Simulation summary

| formula | case | theory | remark | result |
|---|---|---|---|---|
| oxygen interstitial (O_i) in the vicinity of the monolayer MoS2/a-SiO2 interface | 0.2 Å into the monolayer MoS2 from interface 1, bonded to 1 S at charge 0, bonded to 1 S at charge -2 | HSE06+D3(BJ) | one site in one model | total spin magnetization in charge state -2 0.00 Bohr magnetons; closest-neighbor bond length of the O atom, to S, charge state -2 1.500 Å; IAO charge of the O atom, charge state -2 -0.89 e |
| an N vacancy with added H near the interface of Al2O3 on GaN(0001) | 6.2 Å into the GaN from interface 2, the N face, (000-1), of GaN against Al2O3 | HSE06 hybrid DFT | one site in one model | total spin magnetization in charge state 0 0.00 Bohr magnetons; closest-neighbor bond length of the H atom, to Ga, charge state 0 1.659 Å; IAO charge of the H atom, charge state 0 -0.18 e |
| H_i near the interfaces of the Hf0.5Zr0.5O2/SiO2/Si(001) stack | interface 2 (first one between SiO2 and Hf0.5Zr0.5O2), 1.7 Å into a-SiO2, bonded to 1 O (charge +1) or 2 Hf (charge -1) | HSE06 hybrid DFT | one site in one model; its depth differs with its charge | total spin magnetization in charge state -1 0.00 Bohr magnetons; closest-neighbor bond length of the H atom, to Hf, charge state -1 1.995 Å; IAO charge of the H atom, charge state -1 -0.34 e |
| C on Si's site near the interface of SiO2 on 4H-SiC(11-20) | 2.1 Å into the amorphous SiO2 from interface 2, at a site bonded to 4 O | HSE06 hybrid DFT | one site in one model | total spin magnetization in charge state +2 0.00 Bohr magnetons; closest-neighbor bond length of the C atom, to O, charge state +2 1.270 Å; IAO charge of the C atom, charge state +2 0.83 e |
| extra O atom at an interstitial site near the amorphous ZrO2/amorphous Al2O3 interface | a-ZrO2, 4.3 Å from interface 1, bonding 1 O + 2 Zr (charge +2) / 3 Zr (charge -2) | HSE06 hybrid DFT | one site in one model; its depth differs with its charge | total spin magnetization in charge state +1 1 Bohr magnetons; shortest bond length of the O atom, to O, charge state +1 1.282 Å; IAO charge of the O atom, charge state +1 -0.19 e; peak single-atom spin from Hirshfeld population analysis, on O, in the +1 charge state 0.47 Bohr magnetons |
| single Br atom on a freestanding 1H-MoS2 monolayer with one S vacancy in the top surface | final site for approach from above | rev-vdW-DF2 on r²SCAN+rVV10 geometries | - | magnetic moment from the integrated net spin density 1 Bohr magnetons |
| vacant Ge site near the boundary between SiO2 and a Ge(001) substrate | 4.9 Å into the Ge from interface 1, Ge coordination 4 | HSE06 hybrid DFT | one site in one model | total spin magnetization in charge state -2 0.00 Bohr magnetons; nearest Ge–Ge spacing across the vacancy for q = -2 3.08 Å |
| As dangling bond (backed by two Ga and one Al) with O in place of the As near the interface of Al2O3 on As-terminated GaAs(001) | 1.0 Å inside GaAs from interface 2, where its bottom As-terminated (001) surface meets Al2O3 | HSE06 hybrid DFT | one site in one model | total spin magnetization in charge state 0 0.00 Bohr magnetons; closest-neighbor bond length of the O atom, to Ga, charge state 0 1.811 Å; IAO charge of the O atom, charge state 0 -0.81 e |
| Ga vacancy near the Al2O3/In0.5Ga0.5As(001) (As-terminated) interface | 2.4 Å into the In0.5Ga0.5As from interface 1, the upper As-terminated (001) face of In0.5Ga0.5As against Al2O3, site bonded to 4 As | HSE06 hybrid DFT | one site in one model; the carrier is trapped on other atoms nearby | total spin magnetization in charge state -2 1 Bohr magnetons; nearest As–As spacing across the vacancy for q = -2 2.48 Å; peak single-atom spin from Hirshfeld population analysis, on In, in the -2 charge state 0.38 Bohr magnetons |
| As substituting for In near the interface of HfO2 with In-terminated InAs(001) | 3.5 Å into the InAs from interface 2, the lower cation-terminated (001) face of InAs against HfO2, at a site bonded to 4 As | HSE06 hybrid DFT | one site in one model | total spin magnetization in charge state +2 0.00 Bohr magnetons; shortest bond length of the As atom, to As, charge state +2 2.501 Å; IAO charge of the As atom, charge state +2 0.11 e |
| Si on Hf's site near the interface of orthorhombic Hf0.5Zr0.5O2(100) on amorphous SiO2 | 0.1 Å into the amorphous SiO2 from interface 1, at a site bonded to 6 O | HSE06 hybrid DFT | one site in one model | total spin magnetization in charge state -2 0.00 Bohr magnetons; closest-neighbor bond length of the Si atom, to O, charge state -2 1.601 Å; IAO charge of the Si atom, charge state -2 1.32 e |
| oxygen vacancy (V_O) close to the interface between amorphous Y2O3 and amorphous SiO2 | z = 2.7 Å into a-Y2O3 (z = 0 at interface 1), bonding neighbors: 4 Y | HSE06 hybrid DFT | one site in one model | total spin magnetization in charge state -1 1 Bohr magnetons; nearest Y–Y spacing across the vacancy for q = -1 3.60 Å; peak single-atom spin from Hirshfeld population analysis, on Y, in the -1 charge state 0.22 Bohr magnetons |
| O interstitial near the SiO2–Si(111) interface | z = 5.6 Å into a-SiO2 (z = 0 at interface 2), nearest bonded atoms 2 Si at q = 0 and 2 Si at q = -2 | HSE06 hybrid DFT | one site in one model; the defect moves or rebonds away from this site | total spin magnetization in charge state -1 1 Bohr magnetons; closest-neighbor bond length of the O atom, to Si, charge state -1 1.596 Å; IAO charge of the O atom, charge state -1 -0.89 e; peak single-atom spin from Hirshfeld population analysis, on O, in the -1 charge state 0.81 Bohr magnetons |
| V_O–H complex near the m-HfO2(001)/a-SiO2 interface | 2.5 Å from interface 1 in m-HfO2 | HSE06 hybrid DFT | one site in one model | total spin magnetization in charge state -1 0.00 Bohr magnetons; closest-neighbor bond length of the H atom, to Hf, charge state -1 1.958 Å; IAO charge of the H atom, charge state -1 -0.22 e |
| Ga substituting for Si near the Si3N4/Al0.25Ga0.75N interfaces on both polar faces | d = 5.6 Å into a-Si3N4 from the metal-polar (0001) Al0.25Ga0.75N interface (#1), 4 N nearest neighbours | HSE06 hybrid DFT | one site in one model | total spin magnetization in charge state -1 0.00 Bohr magnetons; closest-neighbor bond length of the Ga atom, to N, charge state -1 1.816 Å; IAO charge of the Ga atom, charge state -1 0.95 e |
| nitrogen vacancy (V_N) in the vicinity of the SiO2/GaN(1-100) interface | 1.7 Å into the GaN from interface 1, site bonded to 4 Ga | HSE06 hybrid DFT | one site in one model; the defect moves or rebonds away from this site; its rebonding leaves an atom further out short of a bond | total spin magnetization in charge state +2 1 Bohr magnetons; nearest Ga–Ga spacing across the vacancy for q = +2 3.21 Å; peak single-atom spin from Hirshfeld population analysis, on Ga, in the +2 charge state 0.29 Bohr magnetons |